First-principles data

- defect complex of an indium vacancy and an added hydrogen atom near the a-Al₂O₃/a-In₃GaZn₂O₈ heterointerface, depth in a-In₃GaZn₂O₈ = 2.3 Å, relative to interface 1: HSE06 (remark: one site in one model; the defect moves or rebonds away from this site; the passivant doesn't stay bonded at the defect; not checked against measurements) binding energy (positive if bound) relative to interstitial H 5.3 Å into the amorphous In3GaZn2O8 (Fermi level at mid-gap of amorphous In3GaZn2O8) 0.03 eV